Simulation summary

We ran PBEsol on Al2N3Sc in #156 (+2% uniaxial strain along [0001]) and found that its Hill-averaged shear modulus G_H is 57.14 GPa, its Hill-averaged Young's modulus is 153.9 GPa, its c11 is 306.5 GPa, its c12 is 111.3 GPa and its c13 is 76.99 GPa.
We ran PET-OMAD-S (machine-learned potential) on AuPt in #123 and found that its Hill-averaged shear modulus G_H is 34.14 GPa, its Hill-averaged Young's modulus is 97.35 GPa, its highest zone-center phonon frequency of the computed cell is 176.2 cm^-1, its alloy formation energy referenced to the Fm-3m phases of platinum and gold is 72.85 meV/atom, its Poisson's ratio ν_H in the Hill approximation is 0.426 and its isotropic aggregate V_P is 3.586 km s⁻¹.
We ran PBEsol on zinc silicon nitride (ZnSiN2) in #166 (+1.5% uniaxial strain along [1-100]) and found that its Hill-averaged shear modulus G_H is 122.5 GPa, its Hill-averaged Young's modulus is 314.5 GPa, its E(ε) − E(0) is 2.479 meV/atom, its uniaxial stress (tension positive) is 6.707 GPa and its Poisson's ratio ν_H in the Hill approximation is 0.284.
As measured, unstrained TlCl (Pm-3m) has a shear modulus of 9.3 GPa and a Young's modulus of 24 GPa. When thallous chloride (TlCl) in #225 (on the lattice of CsCl) is calculated with r2SCAN, the Hill-averaged shear modulus G_H is 2.76 GPa, the Hill-averaged Young's modulus is 6.80 GPa, the c11 is 5.53 GPa, the c12 is 3.58 GPa and the c44 is 5.36 GPa.